Ti4AuIn3 (P4/mmm) was studied in PET-OMAD-S (machine-learned potential), where its elastic modulus C44 equals 82.43 GPa, its Voigt-Reuss-Hill Poisson ratio ν_VRH equals 0.292, its aggregate compressional wave velocity VP equals 4.508 km/s, its transverse elastic wave velocity in the polycrystal equals 2.443 km/s and its elastic-constant Debye temperature TD equals 310.4 K.
Sc4Y4As4Bi3Sb (R3m) was studied in PET-OMat-S (machine-learned potential), where its elastic modulus C44 equals 49.61 GPa, its frequency of the highest optical mode at Γ in the computed cell equals 219.1 cm⁻¹, its mixing enthalpy with respect to R3m ScYAsSb and R3m ScYAsBi equals 1.344 meV/atom, its Voigt-Reuss-Hill Poisson ratio ν_VRH equals 0.273, its aggregate compressional wave velocity VP equals 4.179 km/s and its transverse elastic wave velocity in the polycrystal equals 2.334 km/s.
Within PET-OMat-S (machine-learned potential), CrIr5 (P4/mmm) is found to have an elastic modulus C44 of 223.9 GPa, a Voigt-Reuss-Hill Poisson ratio ν_VRH of 0.240, an aggregate compressional wave velocity VP of 5.372 km/s, a transverse elastic wave velocity in the polycrystal of 3.140 km/s and an elastic-constant Debye temperature TD of 429.4 K.
Within SevenNet-0 (machine-learned potential), MnFe2PdNi2 (P4/mmm) is found to have an elastic modulus C44 of 78.02 GPa, a Voigt-Reuss-Hill Poisson ratio ν_VRH of 0.313, an aggregate compressional wave velocity VP of 4.888 km/s, a transverse elastic wave velocity in the polycrystal of 2.550 km/s and an elastic-constant Debye temperature TD of 366.8 K.